compound, case, method, remark, result
Co(0001) surface with an adatom, "reaction Co* + 2 HCl(g) + TMEDA(g) → CoCl2(TMEDA)(g) + H2(g) (TMEDA = tetramethylethylenediamine) at the added Co atom (originally bonded to 3 Co), surface unit cell of 1.31 nm²", RPBE//r2SCAN+rVV10, not checked against measurements, overall reaction energy per atom removed -1.35 eV
bare Mo(110), "reaction Mo(MeCp)(CO)2(NO) → O* + C8H7MoNO2* (Mo(MeCp)(CO)2(NO) = dicarbonyl(methylcyclopentadienyl)(nitrosyl)molybdenum) at a full inhibitor layer of butanethiol (bound by BuSH → C4H9S* + ½ H2; 5.9 per nm²), less one molecule per cell,, 1.54 nm² cell, gas at 10 Pa", transition-state theory on optB88-vdW//r2SCAN+rVV10, "not checked against measurements; from a constrained structure, not a true saddle; the inhibitors move aside, over an unknown barrier; the rate leaves out the wait in a deeper state, so may be far too fast; the top may be a constrained point on the way into the layer; with estimated vibrations", "log10 of the net rate per site in s⁻¹, ignoring competing reactions (150 °C) -9.9; log10 of the net rate per site in s⁻¹, ignoring competing reactions (250 °C) -8.4; log10 of the net rate per site in s⁻¹, ignoring competing reactions (350 °C) -7.3"